- amorphous HfO2 with 6.7 OH per nm², reaction SiPh(OMe)3 → SiPh(OMe)2* + OMe* (SiPh(OMe)3 = trimethoxy(phenyl)silane), 1.19 nm² cell: rev-vdW-DF2//r²SCAN+rVV10 (remark: not checked against measurements; one patch of a glass that a learned potential made; other bonds change too) ΔEr for forming the adsorbed products from the non-interacting reactants -1.33 eV
- CHNH2_ads → CNH2_ads + H_ads on aluminum-terminated RuAl(100): r²SCAN+rVV10//rev-vdW-DF2 (remark: not checked against measurements) ΔE_rxn (species adsorbed separately) 0.83 eV
- COH* decomposition to CO* + H* on the Si termination of C49-TiSi2(021) in the a < c < b cell setting: r²SCAN+rVV10//rev-vdW-DF2 (remark: not checked against measurements) ΔE_rxn (species adsorbed separately) -0.62 eV
- surface reaction CHCHCHCHCH* + O* ⟶ CHCHCCHCH* + OH* on the Ni(111) slab: r²SCAN+rVV10//rev-vdW-DF2 (remark: not checked against measurements) ΔE_rxn (species adsorbed separately) -0.25 eV